DFT results

At the DFT-PBEsol level, Fe₇Ir (P4/mmm) shows a current weighted mean free path at 300 K of 7.8 nm and a currents spin polarisation towards the majority of -20 %.

According to HSE06 with spin–orbit coupling, holes in Mg2Ge2As3P (C2) has a highest power factor over relaxation time (300 K) of 9.0 ×10¹⁰ W/(m K² s), a highest power factor over relaxation time (600 K) of 29 ×10¹⁰ W/(m K² s) and a highest power factor over relaxation time (900 K) of 50 ×10¹⁰ W/(m K² s).

At the DFT (r2SCAN) level, BaIn₂Si₃O₁₀ (P2₁/m) shows an electron Frohlich coupling of 2.30, an electron polaron binding of 131 meV, an electron polaron mass of 0.68 m_e and a mean longitudinal polar phonon of 55 meV.

According to HSE06 with spin–orbit coupling, conduction-band electrons in CaTe₃O₈ (C2/c) has a highest power factor over relaxation time (with a coefficient of at least 100 microvolt per K, 300 K) of 14 ×10¹⁰ W/(m K² s).

At the HSE06 with spin–orbit coupling level, electrons in Sr3CaTi4O12 (C2) shows a highest power factor over relaxation time (with a coefficient of at least 100 microvolt per K, 300 K) of 26 ×10¹⁰ W/(m K² s).

At the r2SCAN+rVV10 level, In₂Se₃ (I4₁md) shows an isochoric specific heat at 298 K of 0.256 J/(g K).

According to r2SCAN with spin–orbit coupling, hole transport in La₃Si₆N₁₁ (P4bm) has a Seebeck coefficient at 300 K (doping 1e+18 per cm³) of 550 μV/K, a Seebeck coefficient at 300 K (doping 1e+19 per cm³) of 353 μV/K, a Seebeck coefficient at 300 K (doping 1e+20 per cm³) of 168 μV/K and a Seebeck coefficient at 300 K (doping 1e+21 per cm³) of 43 μV/K.

At the HSE06 with spin–orbit coupling level, hole transport in gamma-Cd(OH)₂ shows a Seebeck coefficient at 900 K (doping 1e+18 per cm³) of 884 μV/K, a Seebeck coefficient at 900 K (doping 1e+19 per cm³) of 685 μV/K, a Seebeck coefficient at 900 K (doping 1e+20 per cm³) of 487 μV/K and a Seebeck coefficient at 900 K (doping 1e+21 per cm³) of 289 μV/K.

At the DFT (r2SCAN) level, Sr₂LuIrO₆ (P2₁/c) (at 600 kelvin) shows a median free path (heat carriers) of 10 nm, a median speed (heat carriers) of 2.6 km/s and a median lifetime (heat carriers) of 3.6 ps.

According to r2SCAN+rVV10, CdSnSbAs (Cc) (at 600 kelvin) has a frequency below which heat is carried in 100 nm grains (50%) of 34 cm-1 and a frequency below which heat is carried in 100 nm grains (90%) of 96 cm-1.

At the DFT (r2SCAN) level, K₂(HCO₃)F·H₂O (P2₁/m) (remark: without LO-TO splitting) shows a top optical phonon of 3505 cm-1.

According to DFT (r2SCAN), YSi3N5 (P212121) has an isochoric specific heat at 298 K of 0.548 J/(g K).